At the DFT (r2SCAN) level, interstitial Pd at the perfect 60° dislocation in silicon (Si) in Fd-3m (Burgers vector 1/2⟨110⟩, line along ⟨110⟩, glide plane (111), core structure: glide set, with a 5/7 ring and its core atoms paired along the line, one defect per 15.4 Å of line) shows a dNN(Pd), bulk, q = 0 of 2.46 Å, a Löwdin atomic charge on Pd in the bulk (q = 0) of 0.43 e and a relaxation volume in the bulk, charge state 0 of 7.8 Å^3.
According to DFT-PBEsol, Pd on Ta's site at the 1/2⟨111⟩ edge dislocation in Ta in Im-3m (Burgers vector 1/2⟨111⟩, line along ⟨112⟩, glide plane (110), one defect per 8.0 Å of line) has a bulk value of the shortest Pd bond length of 2.84 Å and a Lowdin charge of Pd, bulk of 0.39 e.
At the DFT-PBEsol level, Pd replacing Ru at the 1/3⟨11-20⟩(0001) edge dislocation in ruthenium (Ru) in P63/mmc (slip vector 1/3⟨11-20⟩, slip plane (0001), line sense along ⟨1-100⟩, linear defect density 1 per 9.3 Å) shows a shortest interatomic distance to Pd at the core of 2.58 Å, a Löwdin charge on Pd at the dislocation core of 0.22 e, a lowest-energy site to core center distance of 2.2 Å and an excess Voronoi volume of the lowest-energy site, evaluated in the undecorated dislocation core of 11.2 %.